Task: estimate the r²SCAN result for mercury niobium sulfide (Hg4Nb3S6) (space group P-62m).
Answer: formation enthalpy -0.87 eV per atom

Task: estimate the r²SCAN+rVV10 result for strontium tin sulfide (SrSn3S4) (space group R3m).
Answer: volume 26.5 A^3/atom

Task: estimate the HSE06+D3 result for Y2CBr2 (space group P-3m1).
Answer: volume 22.8 A^3/atom

Task: estimate the PBEsol, Reuss's bound at 300 K result for the Li-Pd-Zn-Ga compound Li2PdZnGa2 (space group P-3m1).
Answer: PBEsol Reuss bulk modulus K_R at 300 K 67.1 GPa

Task: estimate the r²SCAN+rVV10 result for indium molybdenum sulfide (In2MoS2) (space group P3m1).
Answer: formation enthalpy -0.57 eV per atom

Q: What does HSE give for SnGeO3 (space group R-3)?
A: The calculated smallest direct gap is 3.94 eV.

Q: What does r²SCAN give for K3SbS4 (space group R3c)?
A: The density is 2.60 g/cm³, the energy above the convex hull of competing phases is -42 meV/atom and the energy of cohesion is 3.19 eV per atom.

Task: estimate the r²SCAN result for tin tantalum sulfide (SnTaS2) (space group P63/mmc).
Answer: plasmonic quality factor −ε_1/ε_2 at 633 nm 0.21 and spectral reflectance at 633 nm 49 %